{"formula": "ScCu9Ga2", "sg": "C2/m", "case": "Zn substituting for Ga, 1 in 6", "xc": "PET-OMat-S (machine-learned potential)", "ΔE_sub [eV]": 0.16}
{"formula": "CsLiHgTe2", "sg": "I-4m2", "case": "Zn substituting for Li (ZnLi), substituted fraction x = 1/5", "xc": "DFT-r2SCAN", "ΔE_sub [eV]": 2.08}
{"formula": "ZrSbSe", "sg": "C2/m", "case": "Pb substituting for Sb (PbSb), substituted fraction x = 1/10", "xc": "r2SCAN+SOC", "remark": "doubtful: it includes the strain energy of another functional's geometry", "ΔE_sub [eV]": 0.87}
{"formula": "Cu9Al2Ge", "sg": "P4/mmm", "case": "In substituting for Ge (InGe), substituted fraction x = 1/4", "xc": "PET-OMAD-S (machine-learned potential)", "ΔE_sub [eV]": 0.26}
{"formula": "PtAg3", "sg": "Pm-3m", "case": "Mg substituting for Ag (MgAg), substituted fraction x = 1/24", "xc": "DFT-HSE06", "ΔE_sub [eV]": -1.61}
{"formula": "L12 TiPt3", "sg": "Pm-3m", "case": "Ta substituting for Ti (TaTi), substituted fraction x = 1/8", "xc": "DFT-HSE06", "ΔE_sub [eV]": 1.07}
{"formula": "Ni2PTe2", "sg": "P63/mmc", "case": "Fe substituting for Ni, 1 in 12", "xc": "rVV10", "ΔE_sub [eV]": 0.20}
{"formula": "Co3Cu2", "sg": "Cm", "case": "Au substituting for Cu (AuCu) (next to 10 Co and 2 Cu), substituted fraction x = 1/12", "xc": "DFT-r2SCAN", "ΔE_sub [eV]": 0.39}
{"formula": "Cu7In", "sg": "Fm-3m", "case": "Mn substituting for Cu (next to 10 Cu and 2 In), 1 in 28", "xc": "DFT-PBEsol", "ΔE_sub [eV]": 0.58}
{"formula": "Zn3V2O8", "sg": "Cmce", "case": "W substituting for Zn (W_{Zn}) (site 2 of 2), substituted fraction x = 1/6", "xc": "DFT-r2SCAN", "ΔE_sub [eV]": 1.53}
{"formula": "Pd2Si", "sg": "P31m", "case": "Cd substituting for Pd (CdPd) (11-fold site), substituted fraction x = 1/18", "xc": "DFT-PBEsol", "ΔE_sub [eV]": 1.15}
{"formula": "Ca2Al2O5", "sg": "Fmmm", "case": "Zn substituting for Al (ZnAl) (4-fold site), substituted fraction x = 1/8", "xc": "optB88-vdW", "remark": "doubtful: it includes the strain energy of another functional's geometry", "ΔE_sub [eV]": 5.16}
{"formula": "Ni7GaAs2", "sg": "I4/mmm", "case": "P substituting for As (PAs), substituted fraction x = 1/10", "xc": "SG4", "remark": "doubtful: it includes the strain energy of another functional's geometry", "ΔE_sub [eV]": -1.04}
{"formula": "MgRh2BiO6", "sg": "R3", "case": "F substituting for O (3-fold site), 1 in 24", "xc": "DFT-r2SCAN", "ΔE_sub [eV]": -0.91}
{"formula": "Hf4Bi2SbP", "sg": "P-3m1", "case": "Ag substituting for Sb (AgSb), substituted fraction x = 1/4", "xc": "DFT-PBEsol", "remark": "doubtful", "ΔE_sub [eV]": 1.85}
{"formula": "KInBr3", "sg": "P-3", "case": "Ca substituting for K (CaK) (9-fold site), substituted fraction x = 1/8", "xc": "PET-OMat-S+D3(BJ) (machine-learned potential)", "ΔE_sub [eV]": -0.87}
{"formula": "ZrNi6Al", "sg": "P4/mmm", "case": "Cu substituting for Ni (CuNi) (next to 4 Al and 8 Ni), substituted fraction x = 1/24", "xc": "DFT-PBEsol", "ΔE_sub [eV]": 0.07}
{"formula": "YCuOSe", "sg": "P4/nmm", "case": "Pd substituting for Cu, 1 in 8", "xc": "DFT-HSE06", "remark": "doubtful: it includes the strain energy of another functional's geometry", "ΔE_sub [eV]": 0.79}
{"formula": "PtPdCu6", "sg": "P4/mmm", "case": "Mn substituting for Pd, 1 in 4", "xc": "r2SCAN+rVV10", "remark": "doubtful: it includes the strain energy of another functional's geometry", "ΔE_sub [eV]": 0.21}
{"formula": "BaTeSe2", "sg": "P4mm", "case": "K substituting for Ba, 1 in 8", "xc": "DFT-PBEsol", "ΔE_sub [eV]": 2.10}
{"formula": "V2GaC MAX phase", "case": "Se substituting for C (Se_{C}), substituted fraction x = 1/8", "xc": "r2SCAN-L", "remark": "doubtful: it includes the strain energy of another functional's geometry", "ΔE_sub [eV]": 3.96}
{"formula": "La2W2O9", "sg": "P-1", "case": "K substituting for W (KW) (5-fold site), substituted fraction x = 1/4", "xc": "DFT-PBEsol", "ΔE_sub [eV]": 12.79}
{"formula": "AgCuHgGeS4", "sg": "I-4", "case": "Pt substituting for Cu (PtCu), substituted fraction x = 1/4", "xc": "DFT (LDA)", "remark": "doubtful: it includes the strain energy of another functional's geometry", "ΔE_sub [eV]": 1.48}
{"formula": "ScNi2B", "sg": "P3212", "case": "Cu substituting for Ni (CuNi), substituted fraction x = 1/18", "xc": "DFT-r2SCAN", "ΔE_sub [eV]": 0.82}